First-principles data

[a collision-limit estimate on r²SCAN-D4//PBE0-D3(BJ)] gas-phase reaction SiH2(NCMe) → SiH2 + MeCN, NCMe: acetonitrile (remark: not checked against measurements): log10 of the upper-bound first-order rate constant (s⁻¹) in the high-pressure limit at 200 °C = 4.0, log10 of the upper-bound first-order rate constant (s⁻¹) in the high-pressure limit at 300 °C = 6.2, log10 of the upper-bound first-order rate constant (s⁻¹) in the high-pressure limit at 400 °C = 7.7
[a collision-limit estimate on ωB97M-V//PBE0-D3(BJ)] gas-phase reaction Si(OMe)3(OiPr) → Si(OMe)3 + OiPr (remark: not checked against measurements): log10 of the upper-bound first-order rate constant (s⁻¹) in the high-pressure limit at 200 °C = -38.5, log10 of the upper-bound first-order rate constant (s⁻¹) in the high-pressure limit at 300 °C = -28.3, log10 of the upper-bound first-order rate constant (s⁻¹) in the high-pressure limit at 400 °C = -21.1